Calculated properties

TlLaSe4 (space group P4/n), temperature: 300 by r²SCAN -> 4ph scattering rate Γ_4ph normalised by the total rate for heat-carrying modes at 300 K (BTE with r2SCAN force constants) 16 %, phonon mean free path at 50% cumulative lattice thermal conductivity at 300 K (BTE, r2SCAN) 6.1 nm
MgO6Pb2W (space group No. 31), temperature: 300 by r²SCAN -> 4ph scattering rate Γ_4ph normalised by the total rate for heat-carrying modes at 300 K (BTE with r2SCAN force constants) 15 %, phonon mean free path at 50% cumulative lattice thermal conductivity at 300 K (BTE, r2SCAN) 8.2 nm
ClFN2Th2 (space group No. 129), temperature: 300 by r²SCAN -> 4ph scattering rate Γ_4ph normalised by the total rate for heat-carrying modes at 300 K (BTE with r2SCAN force constants) 7 %, phonon mean free path at 50% cumulative lattice thermal conductivity at 300 K (BTE, r2SCAN) 8.7 nm
ClNO4Si3 (space group No. 8), temperature: 300 by r²SCAN -> 4ph scattering rate Γ_4ph normalised by the total rate for heat-carrying modes at 300 K (BTE with r2SCAN force constants) 18 %, phonon mean free path at 50% cumulative lattice thermal conductivity at 300 K (BTE, r2SCAN) 23.4 nm